compound & space group & functional & magnetic moment [μB per atom] \\
\hline
PtI₂ (platinum(II) iodide) & I4₁/a & r2SCAN+rVV10 & 0.0 \\